Computed values

According to r²SCAN+D3(BJ)-ATM, Ge3S3SeTe2 in P31m has a heat of formation of -0.1 eV/atom.
At the RPA@r²SCAN level, CaAu2Si2 in I4/mmm, #139 shows a heat of formation of -0.4 eV/atom.
At the rev-vdW-DF2 level, ordered MoSe0.25Te1.75 in Cm, #8 shows a heat of formation of -0.2 eV/atom.
According to PBEsol, FeVO4 in F222, #22 has a heat of formation of -1.8 eV/atom. Experimentally, FeVO4 (P-1) has a formation enthalpy of -277.72 kcal/mol (298 K).
According to TM, ZrTi2Al4 in I4/mmm, #139 has a heat of formation of -0.5 eV/atom.
According to r²SCAN+SOC, BeCd3SeTe3 in Cm, #8 has a heat of formation of -0.5 eV/atom.
According to LDA, Rb2Au6SiGe in R3m, #160 has a heat of formation of -0.2 eV/atom.
According to HSE06, SrMgZn2Si2 in P-3m1 has a heat of formation of -0.3 eV/atom.